DFT results

With r²SCAN, we obtain for K2SnN6H12 (11-20) [R-3, rhombohedral] (H termination above H, H, N, H, H, 2 N and H, from the bulk band edges) an ionization energy of 4.8 eV. Calculations on B on Si's site next to interstitial Li in alpha-quartz SiO2 [P3221] with r²SCAN yield a (0/1+) CTL above the VBM of 0.14 eV. Calculations on InCo2Y2 (010) [Cmmm, orthorhombic] (half a plane of In termination above Y) with r²SCAN yield a WF of 3.9 eV. Calculations on N(O)–Y(Hf) in HfSiO4 [I4_1/amd, tetragonal] with PBE0 yield a (1−/0) CTL above the VBM of 2.39 eV and a (2−/1−) CTL above the VBM of 3.53 eV. With r2SCAN with HSE06 band edges, we obtain for Si on Ga's site in CuPt-ordered InGaP2 [R3m] (in the growth that favours it most) a defect formation energy at the valence band maximum (q = +1) of -0.51 eV and a defect formation energy at the valence band maximum (q = 0) of 0.96 eV. With r²SCAN, we obtain for Sc5Se7 (101) [C2/m, monoclinic] (Se termination above Se, Se and Sc) a WF of 4.3 eV. With r2SCAN with HSE06 band edges, we obtain for F(O) in Sr6CaHfB6O18 [R-3, rhombohedral] (18f site at (0.01, 0.26, 0.19), most favorable growth conditions for the defect) (remark: further charges may be stable) a defect formation energy at the valence band maximum (q = +1) of -2.59 eV, a defect formation energy at the valence band maximum (q = 0) of 2.65 eV and a defect formation energy at the valence band maximum (q = -1) of 7.25 eV. With r²SCAN, we obtain for Al3Co5 (010) [Cmmm, orthorhombic] (Co3Al termination above Co2Al2 and, on the other side, Co2Al2 termination above Co3Al) a γ_avg of 2.30 J/m2 and an average isotropic surface stress (positive = tensile) of 2.2 N/m.